Relaxed structures from a DFT study of interstitial Cl near the interface of amorphous HfO2 on amorphous InGaZn4O7

They can include metastable forms and reference structures, such as a clean host or a free molecule. Learned potentials proposed many of the starting structures, and made any amorphous part.

A periodic cell (ClGa11Hf40In11O157Zn44, charge +3), relaxed in HSE06:
264
Lattice="11 0 0 0 11 0 0 0 26.5684" pbc="T T T"
Cl 7.35 8.35 0.12
O 4.453 8.924 0.423
O 3.118 6.632 0.606
O 0.096 7.106 0.571
In 1.409 2.542 0.85
Zn 7.854 6.038 1.046
O 9.793 9.44 0.964
Zn 0.178 10.771 1.067
Zn 6.201 1.695 1.182
O 5.326 9.566 1.348
O 1.524 4.519 1.449
O 6.136 5.105 1.394
O 4.933 10.927 1.368
Zn 2.735 8.286 1.619
In 8.024 10.292 1.638
O 1.8 9.896 1.678
O 10.901 1.583 2.029
Zn 4.523 6.04 1.964
Zn 10.249 7.853 2.24
Zn 3.166 0.04 2.324
O 7.931 1.237 2.254
O 2.62 1.872 2.478
O 8.575 6.925 2.564
O 8.789 3.993 2.705
Ga 9.323 2.268 2.783
O 5.581 2.425 2.911
Zn 6.794 3.98 2.88
O 4.104 7.693 2.96
Zn 1.506 5.191 3.197
O 7.093 9.744 3.477
O 3.584 5.295 3.58
Zn 0.972 1.89 3.738
In 3.711 3.201 3.717
O 0.2 6.534 3.68
Zn 5.414 8.861 3.719
O 10.248 9.159 3.996
O 4.112 10.527 4.039
In 8.965 5.661 4.135
Zn 5.636 0.812 4.24
O 1.667 3.579 4.386
O 9.983 1.854 4.529
O 6.98 4.886 4.613
Ga 3.517 6.927 4.697
O 2.203 8.411 4.671
Ga 0.43 7.961 4.82
Zn 8.306 8.914 4.768
Zn 10.245 10.945 4.796
O 1.361 0.358 5.116
Ga 2.785 10.068 5.235
O 4.741 2.355 5.315
O 5.123 7.648 5.451
Zn 6.268 3.48 5.692
O 8.248 7.205 5.66
O 10.008 4.987 5.835
Zn 1.015 4.717 5.857
Zn 9.566 3.08 6.119
O 2.453 6.091 6.143
Zn 6.485 6.268 6.06
O 8.885 10.394 6.112
O 6.025 10.99 6.175
O 0.098 7.92 6.621
Ga 1.21 1.423 6.668
O 7.763 2.47 6.706
Zn 5.331 9.103 6.838
Ga 7.663 0.565 6.9
Zn 4.668 1.273 6.886
O 0.483 3.07 6.912
O 3.375 9.636 6.936
O 5.403 4.771 6.985
In 9.443 6.596 7.344
Zn 10.25 9.61 7.444
O 2.831 1.189 7.487
Zn 3.66 5.334 7.544
O 0.024 0.423 7.658
Zn 1.885 7.675 7.668
O 7.701 5.563 8.078
O 6.243 8.38 8.376
O 5.246 2.126 8.541
In 6.568 3.777 8.519
Ga 2.656 10.528 8.535
O 7.61 0.297 8.7
Zn 0.625 3.947 8.723
O 10.742 5.667 8.715
O 9.349 8.44 8.744
O 3.392 6.958 8.77
O 1.344 9.237 8.791
O 2.596 4.219 8.922
Zn 3.292 2.422 9.241
Ga 0.212 0.992 9.419
In 6.772 6.559 9.637
Zn 5.72 0.622 9.667
Zn 4.557 8.361 9.651
O 4.168 10.306 9.658
O 10.653 2.662 9.798
In 7.686 9.425 9.806
O 1.997 0.847 9.865
O 5.353 5.014 10.072
In 10.878 9.029 10.329
O 10.035 10.967 10.33
Zn 8.274 1.421 10.407
O 7.362 3.189 10.442
In 3.288 5.609 10.448
Ga 10.303 5.995 10.452
O 8.469 6.177 10.888
O 6.213 8.121 10.895
O 0.54 7.214 11.019
O 6.931 0.073 11.092
O 4.055 2.171 11.052
Zn 5.556 3.421 11.385
O 8.965 8.944 11.492
In 3.298 0.063 11.563
Zn 8.468 4.336 11.636
O 3.735 7.374 11.571
O 10.487 4.627 11.696
Zn 10.765 2.685 11.758
O 1.532 9.931 11.942
Zn 2.023 8.074 12.116
O 2.42 4.757 12.16
Zn 9.416 10.705 12.239
O 9.091 1.67 12.289
Zn 2.744 2.756 12.422
Zn 8.289 7.457 12.529
Ga 5.17 8.06 12.567
O 4.727 9.855 12.616
Zn 6.401 10.849 12.937
O 1.019 1.931 12.979
Zn 0.589 5.5 13.08
O 5.147 4.032 13.207
O 6.513 7.05 13.381
O 3.692 1.022 13.455
O 8.207 4.154 13.557
O 1.424 7.188 13.716
Zn 1.025 10.923 13.706
O 6.554 1.656 13.802
Zn 3.501 5.023 13.798
Ga 8.276 2.325 13.852
Zn 6.513 5.127 13.938
O 9.535 6.716 13.88
O 10.186 10.025 13.874
Zn 10.743 8.169 14.283
O 7.155 9.597 14.261
O 2.932 3.213 14.47
O 10.937 4.334 14.643
O 4.48 8.166 14.618
Zn 4.056 10.303 14.58
Hf 4.809 2.243 14.684
O 2.183 9.769 14.898
Hf 1.09 2.717 14.998
O 9.311 1.575 15.174
Hf 9.274 5.306 15.336
Hf 2.55 7.747 15.389
Hf 8.719 10.344 15.356
O 3.05 5.786 15.5
Hf 6.484 7.857 15.485
O 0.946 0.876 15.599
O 7.252 5.922 15.596
O 4.754 0.688 15.998
O 5.08 3.79 16.046
O 0.605 7.968 16.116
O 8.437 8.371 16.105
O 8.188 3.806 16.234
O 7.52 0.489 16.52
O 10.214 10.024 16.621
O 1.779 3.314 16.837
O 5.814 9.102 16.949
Hf 1.28 10.288 16.854
O 5.371 6.567 17.001
Hf 3.353 4.604 17.134
Hf 8.732 2.089 17.179
O 9.791 6.044 17.156
O 2.864 8.748 17.177
Hf 6.562 4.725 17.338
Hf 10.05 8.06 17.421
Hf 5.83 0.045 17.626
O 1.911 0.692 18.088
O 10.226 3.502 18.06
Hf 4.436 7.91 18.163
O 10.122 1.034 18.292
O 7.225 2.842 18.294
O 2.966 6.198 18.325
Hf 0.88 2.296 18.521
O 4.868 4.239 18.498
O 0.283 9.389 18.64
O 7.647 5.816 18.772
O 8.727 8.643 18.922
O 4.709 9.856 18.935
O 7.471 0.222 18.975
O 5.068 1.46 19.192
O 2.303 3.768 19.234
Hf 9.519 5.062 19.185
O 0.336 6.861 19.398
Hf 9.354 10.59 19.528
O 5.601 7.378 19.806
Hf 4.164 3.19 20.068
Hf 1.874 5.675 20.056
Hf 7.177 1.931 20.214
Hf 7.637 7.578 20.212
Hf 1.024 8.714 20.349
O 8.598 3.599 20.387
O 0.568 1.976 20.539
Hf 4.309 10.931 20.516
O 2.759 7.572 20.578
O 2.354 10.266 20.551
O 10.914 4.627 20.749
O 8.939 1.081 20.814
O 9.03 6.385 20.871
O 5.888 3.327 21.091
O 3.613 5.029 21.136
O 10.819 10.282 21.065
O 3.283 1.625 21.163
O 8.321 9.452 21.339
O 6.156 0.442 21.363
Hf 9.936 2.684 21.597
Hf 4.66 7.335 21.623
Hf 1.518 0.667 21.791
O 4.719 9.385 21.824
O 6.7 7.847 22.128
O 10.886 7.952 22.124
O 1.405 5.982 22.299
Hf 10.266 5.813 22.379
Hf 6.615 9.956 22.569
O 7.902 2.43 22.694
O 5.591 5.81 22.77
Hf 6.571 3.992 22.899
Hf 9.855 9.749 22.854
O 10.795 1.147 22.968
O 1.55 9.741 22.983
O 1.798 3.408 23.091
Hf 3.077 4.801 23.107
O 8.148 5.413 23.176
O 10.267 3.926 23.253
O 3.488 7.223 23.307
Hf 1.479 7.733 23.496
O 4.626 3.47 23.612
O 2.274 1.043 23.741
O 8.247 10.732 23.653
O 8.743 8.118 23.916
Hf 7.091 6.898 24.008
O 5.753 0.595 24.123
O 5.712 8.762 24.404
Hf 0.548 2.519 24.465
O 0.067 6.64 24.544
Hf 7.838 1.516 24.576
O 10.829 9.396 24.747
Hf 3.947 1.956 24.789
O 7.116 3.501 24.89
O 2.686 5.669 24.937
Hf 1.784 10.455 24.932
Zn 9.161 4.279 25.061
O 9.531 2.174 25.178
O 2.363 8.507 25.25
O 5.671 6.137 25.386
Hf 4.004 7.229 25.375
O 3.651 0.026 25.586
O 2.403 2.865 25.647
Hf 9.823 7.892 25.706
Hf 5.535 10.329 25.671
O 0.117 4.064 25.832
O 8.591 6.081 25.79
O 0.797 0.834 26.05
Zn 5.825 4.285 26.156
O 7.169 0.358 26.381
O 5.067 2.483 26.382
Hf 1.228 5.636 26.382

A periodic cell (Ga11Hf40In11O157Zn44), relaxed in r2SCAN:
263
Lattice="11 0 0 0 11 0 0 0 26.5684" pbc="T T T"
O 4.558 8.578 0.168
O 7.462 8.828 0.181
O 10.837 7.22 0.537
O 2.921 6.548 0.598
In 1.579 2.602 0.768
Zn 7.402 6.982 1.003
O 9.797 9.627 1.045
Zn 0.221 10.884 1.078
Zn 6.049 1.725 1.258
O 6.159 5.516 1.326
O 1.316 4.549 1.384
Zn 2.884 8.405 1.376
O 1.933 10.021 1.463
In 7.917 10.436 1.54
O 5.38 10.78 1.499
Zn 3.465 0.105 1.949
Zn 4.407 6.064 1.887
O 10.967 1.669 2.003
Zn 10.201 7.993 2.225
O 7.885 1.326 2.416
O 2.744 1.871 2.359
O 5.557 3.047 2.568
O 8.931 4.087 2.66
Zn 6.957 4.316 2.668
O 8.439 7.238 2.714
Ga 9.363 2.325 2.767
Zn 5.34 9.211 2.829
O 4.181 7.763 2.87
Zn 1.519 5.157 3.155
O 3.519 5.371 3.549
O 7.049 9.857 3.517
O 0.171 6.497 3.638
Zn 1.091 1.825 3.651
In 3.837 3.204 3.65
O 4.117 10.563 3.922
O 10.301 9.148 3.962
In 9.077 5.7 4.071
Zn 5.926 0.364 4.311
O 1.798 3.507 4.369
O 10.043 1.859 4.511
Zn 8.26 8.683 4.456
O 7.118 4.88 4.587
Ga 3.622 6.973 4.623
O 2.241 8.356 4.586
Zn 10.196 10.938 4.704
Ga 0.466 7.927 4.775
O 1.384 0.313 5.035
O 5.066 2.075 5.028
Ga 2.835 10.039 5.098
Zn 6.421 3.366 5.468
O 8.322 7.178 5.642
O 5.105 7.396 5.646
Zn 1.102 4.667 5.839
O 10.099 4.954 5.816
Zn 9.622 3.062 6.072
Zn 6.562 6.145 6.057
O 8.936 10.372 6.079
O 2.462 6.079 6.185
O 6.085 10.859 6.3
Ga 1.245 1.357 6.591
O 0.151 7.897 6.581
Zn 4.729 1.277 6.75
O 7.827 2.42 6.708
Zn 5.422 8.996 6.698
O 3.388 9.545 6.833
Ga 7.748 0.502 6.918
O 0.534 3.007 6.884
O 5.399 4.513 6.859
In 9.507 6.554 7.3
Zn 10.258 9.555 7.346
O 2.902 1.156 7.384
Zn 3.751 5.283 7.467
Zn 2.028 7.654 7.533
O 0.133 0.32 7.647
O 7.672 5.523 7.951
O 6.383 8.35 8.308
In 6.627 3.651 8.4
Ga 2.717 10.475 8.426
O 5.279 2.013 8.478
O 7.733 0.272 8.729
Zn 0.687 3.881 8.685
O 10.724 5.559 8.706
O 9.443 8.392 8.724
O 3.515 6.902 8.797
O 1.494 9.116 8.778
O 2.65 4.157 8.856
Zn 3.355 2.361 9.18
Ga 0.269 0.928 9.398
Zn 4.671 8.36 9.411
Zn 5.776 0.553 9.626
In 6.774 6.463 9.578
O 4.232 10.254 9.569
O 2.072 0.777 9.799
O 10.714 2.601 9.781
In 7.748 9.347 9.774
O 5.377 4.901 10.003
In 10.994 8.954 10.286
Zn 8.301 1.349 10.419
O 7.396 3.117 10.388
In 3.317 5.52 10.429
Ga 10.319 5.914 10.44
O 10.136 10.889 10.357
O 6.085 8.002 10.821
O 8.466 6.123 10.85
O 4.102 2.097 11.012
O 0.588 7.109 11.014
O 6.938 10.981 11.084
Zn 5.594 3.361 11.344
O 8.979 8.869 11.475
In 3.342 10.979 11.504
Zn 8.442 4.271 11.614
Zn 10.789 2.619 11.745
O 10.443 4.548 11.697
O 1.593 9.789 11.887
O 3.731 6.913 12.04
O 2.313 4.589 12.052
Zn 2.078 7.951 12.156
Zn 9.447 10.622 12.24
O 9.104 1.593 12.285
Zn 2.756 2.654 12.375
Zn 8.325 7.393 12.521
Ga 5.19 7.952 12.543
O 4.736 9.742 12.556
O 1.028 1.803 12.946
Zn 6.402 10.778 12.939
O 5.144 4.009 13.145
Zn 0.573 5.432 13.063
O 3.722 0.932 13.432
O 6.571 7.036 13.385
O 8.177 4.094 13.528
Zn 3.477 5.087 13.616
O 1.396 7.104 13.747
Zn 1.051 10.853 13.678
O 6.546 1.613 13.775
O 9.56 6.649 13.848
Ga 8.28 2.263 13.859
Zn 6.481 5.097 13.934
O 10.215 9.957 13.884
Zn 10.749 8.102 14.336
O 7.18 9.593 14.29
O 2.943 3.187 14.373
O 10.924 4.245 14.606
Zn 4.081 10.253 14.577
Hf 4.804 2.229 14.669
O 4.533 8.202 14.693
O 2.186 9.705 14.845
Hf 1.127 2.667 14.974
O 9.324 1.516 15.181
Hf 9.26 5.236 15.298
O 3.094 5.739 15.423
Hf 2.59 7.703 15.391
Hf 8.765 10.297 15.404
Hf 6.516 7.847 15.524
O 0.991 0.829 15.594
O 7.242 5.886 15.578
O 4.763 0.676 16.002
O 5.074 3.756 16.028
O 0.655 7.902 16.143
O 8.476 8.327 16.117
O 8.165 3.739 16.191
O 7.545 0.437 16.564
O 10.277 9.957 16.663
O 1.816 3.284 16.794
Hf 1.326 10.243 16.867
O 5.363 6.568 16.996
O 5.88 9.092 17.028
Hf 3.349 4.629 17.124
O 9.774 5.993 17.067
O 2.918 8.768 17.141
Hf 8.722 2.068 17.213
Hf 6.574 4.71 17.344
Hf 10.138 7.972 17.498
Hf 5.826 0.061 17.669
O 10.223 3.487 18.046
O 1.917 0.666 18.105
Hf 4.456 7.916 18.182
O 10.117 0.999 18.306
O 7.228 2.859 18.313
O 2.945 6.232 18.321
Hf 0.872 2.277 18.517
O 4.86 4.277 18.483
O 7.657 5.821 18.705
O 0.442 9.274 18.668
O 8.77 8.663 18.923
O 7.437 0.268 19.038
O 4.665 9.895 18.964
O 5.072 1.501 19.208
O 2.271 3.809 19.185
Hf 9.545 5.107 19.153
O 0.162 6.674 19.2
Hf 9.296 10.608 19.608
O 5.569 7.391 19.832
Hf 4.142 3.251 20.079
Hf 1.775 5.665 20.077
Hf 7.162 2.001 20.305
Hf 7.619 7.661 20.252
O 8.609 3.639 20.385
O 0.558 1.996 20.511
Hf 1.066 8.856 20.475
Hf 4.333 0.001 20.567
O 2.67 7.545 20.634
O 2.37 10.35 20.707
O 10.89 4.648 20.767
O 8.928 1.144 20.862
O 8.953 6.401 20.878
O 3.293 1.712 21.149
O 5.866 3.453 21.081
O 10.805 10.37 21.08
O 3.449 4.906 21.251
O 8.3 9.513 21.303
O 6.131 0.535 21.451
Hf 9.958 2.764 21.583
Hf 4.625 7.392 21.693
O 4.734 9.438 21.834
Hf 1.54 0.819 21.91
O 6.696 7.913 22.119
O 10.872 7.944 22.072
O 1.335 5.894 22.346
Hf 10.142 5.882 22.448
O 7.793 2.543 22.679
O 5.599 5.895 22.718
Hf 6.635 9.99 22.65
O 1.559 3.061 22.864
Hf 6.472 4.084 22.945
O 10.775 1.125 23.038
Hf 9.917 9.877 22.951
O 1.326 9.717 23.074
Hf 2.773 4.518 23.169
O 10.175 3.954 23.264
O 8.151 5.514 23.265
O 3.483 7.448 23.359
Hf 1.423 7.655 23.531
O 4.544 3.444 23.59
O 8.257 10.908 23.583
O 2.562 0.806 23.719
O 8.668 8.341 23.911
Hf 7.034 7.037 24.082
O 5.696 0.594 24.257
O 5.895 8.848 24.383
O 10.849 6.743 24.501
Hf 7.741 1.583 24.617
Hf 0.299 2.568 24.554
Hf 4.052 1.836 24.82
O 2.377 5.752 24.792
O 10.662 9.669 24.911
O 7.129 3.634 24.956
Hf 1.791 10.441 25.026
Zn 8.971 4.605 25.101
O 9.467 2.082 25.261
O 5.554 6.127 25.295
O 2.129 8.459 25.327
O 2.308 2.987 25.384
Hf 3.903 7.232 25.416
O 10.857 4.224 25.768
O 8.303 6.474 25.795
Hf 9.523 8.244 25.829
O 3.668 0.019 25.869
O 0.844 0.957 26.038
Hf 5.607 10.166 25.951
Zn 5.827 4.391 26.26
Hf 0.994 5.778 26.349
O 7.172 0.561 26.376
O 4.978 2.635 26.401
